Simulation summary

Q: What does DFT (PBEsol) give for Mg2AgAuO4 [Cmmm]?
A: The shear sound speed (polycrystalline) is 2.704 km s⁻¹ and the Debye temperature from elastic wave velocities is 396.9 K.

Task: estimate the SevenNet-l3i5 (machine-learned potential) result for Cr2Pd2AgAu3 [Fmmm].
Answer: shear sound speed (polycrystalline) 1.754 km s⁻¹ and Debye temperature from elastic wave velocities 229.8 K